Simulation summary

DD-PBE0 on HSE06 geometries predicts that the (Y_Al–Ga_Al) defect complex in wurtzite aluminium nitride [P6_3mc, hexagonal] (charge +1, spin 1/2, about C1 symmetry, nucleus: N with 3 Al at 1.88 to 1.90 Å and 1 Ga at 1.90 Å, 2.85 Å from the atom with the most spin) has a ¹⁴N Fermi contact hyperfine constant of 2.73 MHz, a ¹⁴N anisotropic hyperfine constant b (A∥ = a + 2b) of 4.23 MHz, a ¹⁴N NQCC of 1.43 MHz and a spin-up minus spin-down electron count in the atom's Voronoi cell of 0.075 electrons.

DD-PBE0 on HSE06 geometries gives B on N's site in BN [F-43m] (charge -1, spin 1/2, about C3v symmetry, nucleus: N with 4 B at 1.55 to 1.57 Å, 2.64 Å from the atom with the most spin, mean of 3 alike) a ¹⁴N Fermi contact hyperfine constant of 4.85 MHz, a ¹⁴N anisotropic hyperfine constant b (A∥ = a + 2b) of 1.81 MHz, a ¹⁴N NQCC of 0.28 MHz and a spin-up minus spin-down electron count in the atom's Voronoi cell of 0.025 electrons.

DD-PBE0 on HSE06 geometries gives Al on Ga's site next to Li on Ga's site in wurtzite GaN [P63mc] (charge -1, spin 1/2, about C1 symmetry, nucleus: N with 3 Ga at 1.94 Å, with the most spin) a ¹⁴N Fermi contact hyperfine constant of 27.0 MHz, a ¹⁴N anisotropic hyperfine constant b (A∥ = a + 2b) of 35.2 MHz, a ¹⁴N NQCC of 4.02 MHz and a spin-up minus spin-down electron count in the atom's Voronoi cell of 0.754 electrons.